First-principles data

bare Si(001)-2×1, band of the rock of SiH3 bonded to Si (the lower in wavenumber of 2 such; one mode per cell) at the reacting site after the step Si2H6(g) → Si2H5* + H* (at the two atoms of one dimer (bare Si and bare C)), cell covering 2.4 square nanometres by r²SCAN+rVV10 (remark: the product may have lower forms) => share of the assigned vibration in the band 64 %
gaseous Ni(dmap), name: (1-dimethylamino-2-propoxo)nickel by ωB97M-V without VV10//ωB97X-D3(BJ) (remark: not checked against measurements) => mean static electronic polarizability volume α′ 15.4 Å^3
hexagonal lanthanum oxide (space group P-3m1, No. 164), Mo_{La} by HSE06 (remark: less sure for a partly filled d or f shell; r2SCAN misplaces the host's 4f levels; the carriers may be the host's own; a charge may not be stable; the host's gap may be too narrow) => (+3/+4) thermodynamic transition level above the valence band edge 0.53 eV, (+3/+4) thermodynamic transition level below the conduction band edge 4.75 eV
orthorhombic (oIII, Pca2_1) Hf₀.₂₅Zr₀.₇₅O₂ with 3.12% of its oxygen sites left vacant without charge compensation, zero stress, single Zr₂₄Hf₈O₆₂ SQS, homogeneous polarization switching via Pbcm, O ions crossing the cation planes by PBEsol (remark: not checked against measurements) => polarization reversal barrier 122.9 meV per formula unit, energy difference between the reversed and initial states at fixed dopant positions 3.3 meV per formula unit, switched charge density along c divided by two (Ps) 64.6 μC cm⁻²
amorphous SiO2 with 2.1 OSiMe3 and 2.1 OH per nm², etch step (*O)3Si(OH) + HCl(g) → (*O)2SiCl(OH) + *OH (HCl breaking the Si-O back bond), at the Si that starts bonded to O at 1.61, O at 1.61, O at 1.62 and O at 1.65 Å, whose 1.65 Å bond breaks, 1.45 nm² cell by transition-state theory on HSE06-D3(BJ)//r²SCAN+rVV10 with a CCSD(T) cluster correction (remark: r2SCAN+rVV10 missed its lab check on barriers; one patch of a glass that a learned potential made; one site of one small amorphous model; the reference surface relaxed to a lower form) => log10 of the elementary-step rate per free surface site in s⁻¹ from the gas at p = 1 Torr and T = 25 °C -32.2, log10 of the elementary-step rate per free surface site in s⁻¹ from the gas at p = 1 Torr and T = 250 °C -17.5, log10 of the elementary-step rate per free surface site in s⁻¹ from the gas at p = 1 Torr and T = 600 °C -9.6, log base 10 of the per-second reaction rate constant of the adsorbed species at 25 °C -26.9, log base 10 of the per-second reaction rate constant of the adsorbed species at 250 °C -10.2, log base 10 of the per-second reaction rate constant of the adsorbed species at 600 °C -1.4
rhenium in place of an tantalum atom in amorphous Ta₂N, unweighted average over sites by r2SCAN (remark: a learned potential made the glass) => net Bader charge of Re 0.11 e, Bader volume of Re 17.3 Å^3, atomic magnetic moment of Re 0.0 μB, first-neighbour distance of the Re atom 2.06 Å
amorphous InGaZnO_x (In/Ga/Zn molar ratio 1/3/6), Zn atom (bonded to 4 O; 3.50 Å from the defect) at an O vacancy (charge +2; the missing O was bonded to 1 Ga and 3 Zn; nearest metals Zn at 1.9 Å, Zn at 2.4 Å, Ga at 2.8 Å, Zn at 3.0 Å and Zn at 3.1 Å) by HSE06 on r²SCAN geometries (remark: such values missed their lab check; a learned potential made the glass) => C_Q(⁶⁷Zn) 46.4 MHz
gaseous FeCpMe(CO)⁻, doublet, anion of: carbonyl(cyclopentadienyl)(methyl)iron by ωB97X-D3(BJ) => net atomic charge of iron in the Hirshfeld scheme -0.01 e, Hirshfeld charge of the cyclopentadienyl ligand -0.38 e, Hirshfeld charge on the CH₃ ligand -0.32 e, Hirshfeld partial charge on the carbonyl (CO) ligand -0.30 e, Hirshfeld atomic spin population of iron 1.14, Hirshfeld spin population of the cyclopentadienyl (Cp) group 0.02
gaseous Si(NMe2)3(hfac), hfac: hexafluoroacetylacetonato by PBE0-D3(BJ) => coordination bond length Si-N, central atom to ligand 1.697 Å, r_min(Si–O), centre to ligand 1.706 Å, longest center-to-ligand Si-O distance 3.446 Å, IAO charge on the central Si 1.56 e, Q_Bader of the central Si 3.18 e
bare Mo(110) surface, inhibitor layer of pyrrole (bound by pyrrole → C4H4N* + ½ H2), 1.54 nm² surface unit cell, packing density 0.7 molecules/nm² by r²SCAN+rVV10 => average C-Mo bond length to the surface 2.36 Å, average N-Mo bond length to the surface 2.20 Å, average Bader partial charge of the largest surface-bound fragment of a molecule -0.80 e, change in the cell's dipole moment from the uninhibited surface (positive if its positive end points outward) 0.51 e Å
single gas-phase pair of neutral Ca and Ru atoms, ΔE = E_pair − ΣE_atom, lowest electronic state identified by scalar-relativistic ωB97M-V (remark: not checked against measurements) => interatomic potential at 0.6 Å 884.4 eV, interatomic potential at 0.7 Å 524.0 eV, interatomic potential at 0.8 Å 304.2 eV, interatomic potential at 0.9 Å 179.5 eV, interatomic potential at 1 Å 108.6 eV, interatomic potential at 1.1 Å 66.83 eV
decomposition of *RhCl(PF₃)₂ to *RhCl(PF₃) and *PF₃ on NH-modified Rh(111) (NH coverage 3.8 nm⁻²), 1.57 nm² of surface per periodic cell by harmonic transition-state theory on RPBE//rev-vdW-DF2 (remark: it may split as it lands; may be too fast, as any rise to the separated fragments isn't counted) => log10 kf(200 °C) in s⁻¹ 9.1, log10 kf(300 °C) in s⁻¹ 9.8, log10 kf(400 °C) in s⁻¹ 10.2
InGaZnO₄ (amorphous), O atom (neighbours Ga at 1.87 Å (which has 3 O), In at 2.10 Å (5 O), Zn at 2.10 Å (5 O), Ga at 2.11 Å (5 O); 3.08 Å from the defect) at an O vacancy (charge +1; the missing O was bonded to 2 Ga and 1 Zn; nearest metals Ga at 1.7 Å, Zn at 1.9 Å, In at 2.8 Å, Ga at 2.8 Å and In at 3.4 Å) by r2SCAN (remark: not checked against measurements; a learned potential made the glass; this form is never the stable one in HSE06) => one-third of the trace of the ¹⁷O hyperfine tensor -35.4 MHz, smallest-magnitude ¹⁷O A-tensor principal component -23.6 MHz, principal value of A(¹⁷O) with the second-largest magnitude -23.8 MHz, largest-magnitude principal value of the ¹⁷O hyperfine tensor -58.8 MHz
cyclo[CCHCH(O)CHCHCH]* → cyclo[CCCH(O)CHCHCH]* + H* on Ir(211) by optB88-vdW//rev-vdW-DF2 (remark: not checked against measurements) => ΔrE for separately adsorbed species -0.24 eV
clean TiN(100) surface, B atom (bonded to 3 F, and to N of the surface) of intact adsorbed BF3, at a coverage of 0.86/nm² by r²SCAN ΔSCF on r²SCAN+rVV10 geometries (remark: not checked against measurements) => B 1s chemical shift from boron bonded to 3 F in the free BF₃ molecule, vacuum-referenced by adding the adsorbate-free surface's work function -5.83 eV, initial-state contribution to ΔCEBE(B 1s) w.r.t. B bonded to 3 F in an isolated BF₃ molecule, with the work function φ of the adsorbate-free slab added -1.89 eV, core-hole screening part of ΔEB(B 1s) relative to B coordinated by 3 F in BF₃(g), with the adsorbate-free work function Φ added -3.94 eV
Ru (ruthenium) (space group Fm-3m, No. 225), extrinsic SF on (111) by r2SCAN (remark: rough) => excess volume per unit fault area, ΔV/A -0.08 Å